DFT results

Ta<sub>3</sub>Al<sub>2</sub>C (P4<sub>1</sub>32, cubic); the Boltzmann equation for a metal (r2SCAN, scaled by Ziman's formula, with PBEsol's spin-orbit correction); phonon-limited resistivity at 77 K from the Ziman formula (r2SCAN, including any spin-orbit correction): 13.77 μΩ-cm
TiTa<sub>6</sub>Nb<sub>2</sub> (P-3m1, trigonal); the Boltzmann equation for a metal (r2SCAN, scaled by Ziman's formula, with PBEsol's spin-orbit correction); phonon-limited resistivity at 77 K from the Ziman formula (r2SCAN, including any spin-orbit correction): 11.44 μΩ-cm
PbSc<sub>4</sub>Se<sub>3</sub> (I4/mmm, tetragonal); the Boltzmann equation for a metal (r2SCAN, scaled by Ziman's formula, with PBEsol's spin-orbit correction); phonon-limited resistivity at 77 K from the Ziman formula (r2SCAN, including any spin-orbit correction): 8.27 μΩ-cm
HfZr<sub>4</sub>C<sub>4</sub> (I4/m, tetragonal); the Boltzmann equation for a metal (r2SCAN, scaled by Ziman's formula, with PBEsol's spin-orbit correction); phonon-limited resistivity at 77 K from the Ziman formula (r2SCAN, including any spin-orbit correction): 1.72 μΩ-cm
PbZr2O2 (I4/mmm); the Boltzmann equation for a metal (r2SCAN, scaled by Ziman's formula, with PBEsol's spin-orbit correction); phonon-limited resistivity at 77 K from the Ziman formula (r2SCAN, including any spin-orbit correction): 11.17 μΩ-cm
Ta<sub>4</sub>SeS (P4mm, tetragonal); the Boltzmann equation for a metal (r2SCAN, scaled by Ziman's formula, with PBEsol's spin-orbit correction); phonon-limited resistivity at 77 K from the Ziman formula (r2SCAN, including any spin-orbit correction): 22.85 μΩ-cm
YMg<sub>2</sub>Pt (Cmcm, orthorhombic); the Boltzmann equation for a metal (r2SCAN, scaled by Ziman's formula, with PBEsol's spin-orbit correction); phonon-limited resistivity at 77 K from the Ziman formula (r2SCAN, including any spin-orbit correction): 6.72 μΩ-cm
Heusler Cu<sub>2</sub>HfAl (Fm-3m, cubic); the Boltzmann equation for a metal (r2SCAN, scaled by Ziman's formula, with PBEsol's spin-orbit correction); phonon-limited resistivity at 77 K from the Ziman formula (r2SCAN, including any spin-orbit correction): 2.48 μΩ-cm
Y2SnSe (Cmcm); the Boltzmann equation for a metal (r2SCAN, scaled by Ziman's formula, with PBEsol's spin-orbit correction); phonon-limited resistivity at 77 K from the Ziman formula (r2SCAN, including any spin-orbit correction): 12.19 μΩ-cm
rock-salt YBi (Fm-3m, cubic); the Boltzmann equation for a metal (r2SCAN, scaled by Ziman's formula, with PBEsol's spin-orbit correction); phonon-limited resistivity at 77 K from the Ziman formula (r2SCAN, including any spin-orbit correction): 6.01 μΩ-cm
Sc<sub>3</sub>Te<sub>2</sub>Se<sub>2</sub> (C2/m, monoclinic); the Boltzmann equation for a metal (r2SCAN, scaled by Ziman's formula, with PBEsol's spin-orbit correction); phonon-limited resistivity at 77 K from the Ziman formula (r2SCAN, including any spin-orbit correction): 5.94 μΩ-cm
Hf5Zr2N2 (C2/m); the Boltzmann equation for a metal (r2SCAN, scaled by Ziman's formula, with PBEsol's spin-orbit correction); phonon-limited resistivity at 77 K from the Ziman formula (r2SCAN, including any spin-orbit correction): 26.93 μΩ-cm
ThPtAl6 (P4/mmm); the Boltzmann equation for a metal (r2SCAN, scaled by Ziman's formula, with PBEsol's spin-orbit correction); phonon-limited resistivity at 77 K from the Ziman formula (r2SCAN, including any spin-orbit correction): 4.39 μΩ-cm
HfW<sub>7</sub> (Im-3m, cubic); the Boltzmann equation for a metal (r2SCAN, scaled by Ziman's formula, with PBEsol's spin-orbit correction); phonon-limited resistivity at 77 K from the Ziman formula (r2SCAN, including any spin-orbit correction): 0.85 μΩ-cm
L11 PtCu; the Boltzmann equation for a metal (r2SCAN, scaled by Ziman's formula, with PBEsol's spin-orbit correction); phonon-limited resistivity at 77 K from the Ziman formula (r2SCAN, including any spin-orbit correction): 0.73 μΩ-cm
Th<sub>2</sub>CuC<sub>2</sub> (I4/mmm, tetragonal), spin-orbit: if heavy; the Boltzmann equation for a metal (r2SCAN, scaled by Ziman's formula, with PBEsol's spin-orbit correction); phonon-limited resistivity at 77 K from the Ziman formula (r2SCAN, including any spin-orbit correction): 3.59 μΩ-cm
Zr<sub>4</sub>TlC<sub>3</sub> (P6<sub>3</sub>/mmc, hexagonal); the Boltzmann equation for a metal (r2SCAN, scaled by Ziman's formula, with PBEsol's spin-orbit correction); phonon-limited resistivity at 77 K from the Ziman formula (r2SCAN, including any spin-orbit correction): 3.83 μΩ-cm
Hf<sub>2</sub>GaSb<sub>3</sub> (P-4m2, tetragonal); the Boltzmann equation for a metal (r2SCAN, scaled by Ziman's formula, with PBEsol's spin-orbit correction); phonon-limited resistivity at 77 K from the Ziman formula (r2SCAN, including any spin-orbit correction): 6.76 μΩ-cm
Na<sub>5</sub>Sn<sub>2</sub> (R-3m, rhombohedral); the Boltzmann equation for a metal (r2SCAN, scaled by Ziman's formula, with PBEsol's spin-orbit correction); phonon-limited resistivity at 77 K from the Ziman formula (r2SCAN, including any spin-orbit correction): 7.45 μΩ-cm
Ni<sub>2</sub>HfSb (P6<sub>3</sub>/mmc, hexagonal); the Boltzmann equation for a metal (r2SCAN, scaled by Ziman's formula, with PBEsol's spin-orbit correction); phonon-limited resistivity at 77 K from the Ziman formula (r2SCAN, including any spin-orbit correction): 8.71 μΩ-cm
Zr5CuPb3 (P63/mcm); the Boltzmann equation for a metal (r2SCAN, scaled by Ziman's formula, with PBEsol's spin-orbit correction); phonon-limited resistivity at 77 K from the Ziman formula (r2SCAN, including any spin-orbit correction): 18.16 μΩ-cm
Zr2CBi (P63/mmc); the Boltzmann equation for a metal (r2SCAN, scaled by Ziman's formula, with PBEsol's spin-orbit correction); phonon-limited resistivity at 77 K from the Ziman formula (r2SCAN, including any spin-orbit correction): 4.10 μΩ-cm
TaRu<sub>7</sub> (P-6m2, hexagonal); the Boltzmann equation for a metal (r2SCAN, scaled by Ziman's formula, with PBEsol's spin-orbit correction); phonon-limited resistivity at 77 K from the Ziman formula (r2SCAN, including any spin-orbit correction): 3.20 μΩ-cm
ThRu (Cmcm); the Boltzmann equation for a metal (r2SCAN, scaled by Ziman's formula, with PBEsol's spin-orbit correction); phonon-limited resistivity at 77 K from the Ziman formula (r2SCAN, including any spin-orbit correction): 8.48 μΩ-cm
Sc<sub>8</sub>OsPt<sub>2</sub> (C2/m, monoclinic); the Boltzmann equation for a metal (r2SCAN, scaled by Ziman's formula, with PBEsol's spin-orbit correction); phonon-limited resistivity at 77 K from the Ziman formula (r2SCAN, including any spin-orbit correction): 36.92 μΩ-cm
LuPdGa<sub>2</sub> (Cmcm, orthorhombic); the Boltzmann equation for a metal (r2SCAN, scaled by Ziman's formula, with PBEsol's spin-orbit correction); phonon-limited resistivity at 77 K from the Ziman formula (r2SCAN, including any spin-orbit correction): 3.87 μΩ-cm
orthorhombic W<sub>2</sub>C; the Boltzmann equation for a metal (r2SCAN, scaled by Ziman's formula, with PBEsol's spin-orbit correction); phonon-limited resistivity at 77 K from the Ziman formula (r2SCAN, including any spin-orbit correction): 7.47 μΩ-cm
TaNb<sub>4</sub>C<sub>5</sub> (Immm, orthorhombic); the Boltzmann equation for a metal (r2SCAN, scaled by Ziman's formula, with PBEsol's spin-orbit correction); phonon-limited resistivity at 77 K from the Ziman formula (r2SCAN, including any spin-orbit correction): 3.27 μΩ-cm
LiPaPd6 (P4/mmm); the Boltzmann equation for a metal (r2SCAN, scaled by Ziman's formula, with PBEsol's spin-orbit correction); phonon-limited resistivity at 77 K from the Ziman formula (r2SCAN, including any spin-orbit correction): 2.37 μΩ-cm
Ba<sub>3</sub>Sn<sub>5</sub> (Cmcm, orthorhombic); the Boltzmann equation for a metal (r2SCAN, scaled by Ziman's formula, with PBEsol's spin-orbit correction); phonon-limited resistivity at 77 K from the Ziman formula (r2SCAN, including any spin-orbit correction): 31.75 μΩ-cm
ScZrNi<sub>2</sub>Sn<sub>2</sub> (R3m, rhombohedral); the Boltzmann equation for a metal (r2SCAN, scaled by Ziman's formula, with PBEsol's spin-orbit correction); phonon-limited resistivity at 77 K from the Ziman formula (r2SCAN, including any spin-orbit correction): 8.10 μΩ-cm
TaMo8 (I4/mmm), spin-orbit: if heavy; the Boltzmann equation for a metal (r2SCAN, scaled by Ziman's formula, with PBEsol's spin-orbit correction); phonon-limited resistivity at 77 K from the Ziman formula (r2SCAN, including any spin-orbit correction): 0.78 μΩ-cm